Calculated properties

Crystal; Symmetry; System; Theory; Result
Ta2VC3(0 0 1) surface; Immm, No. 71; 13.8 Å film; GGA-PBE; vacuum work function 4.1 eV
SnGeN2; Ima2; (010) surface, 7.7 Å film; r²SCAN; E_vac − E_VBM 4.8 eV
ZnSO4; I-4; -; GGA-PBEsol; theoretical band gap E_g 4.4 eV
Hf2CO; R-3m, No. 166; niobium-for-hafnium substitution, 1 in 14; GGA-PBEsol; average DOS within approximately ±0.4 eV of the Fermi level 0.284 states/eV per atom
B27-TiB(0 0 1) surface; -; 9.1 Å film; GGA-PBEsol; average DOS within approximately ±0.2 eV of the Fermi level 0.727 states/eV per atom
Ge2SiC; P3m1, No. 156; neutral carbon self-interstitial, 36-atom cell; DFT-LDA; average DOS within approximately ±0.4 eV of the Fermi level 0.227 states/eV per atom
Zn4S2SeTe; Cm; -; PET-MAD-S 1.6+D3(BJ) (machine-learned potential); volume 22 A^3/atom
Mg2SSe; R3m; neutral Mg vacancy (next to 1 S and 3 Se), 32-atom cell; WC; "net spin magnetization integrated over the cell 2 μB; largest on-site spin moment 0.581 μB"
anatase IrO2(1 1 0) surface; I41/amd, No. 141; 4.1 Å film; DFT-LDA; vacuum work function 5.4 eV
cubic ZrN(0 0 1) surface; -; 6.9 Å film; vdW-DF; average DOS within approximately ±0.2 eV of the Fermi level 0.316 states/eV per atom
CaPd2As2(1 0 0) surface; I4/mmm, No. 139; 8.6 Å film; GGA-PBEsol; "average nearest-neighbour interatomic distance 2.573 Å; film thickness (nucleus to nucleus) 6.933 Å; minimum atomic pair distance r_min 2.430 Å"
CdZnO2; P3m1, No. 156; nitrogen-for-oxygen substitution (next to 3 Cd and 1 Zn), under -2.4% of biaxial strain in the (0001) plane (on the ordered crystal's own axes), 25% N; HSE; theoretical energy of the lowest unoccupied state relative to the highest occupied state 0.000 eV